Calculated properties

| crystal | method | separation work [J m⁻²] | minimum interfacial distance [Å] | interface dipole (ID) [eV] |
|---|---|---|---|---|
| cubic Ar(100)/cubic GaAs(100) | r2SCAN+rVV10 | 0.117 | 3.70 | -0.148 |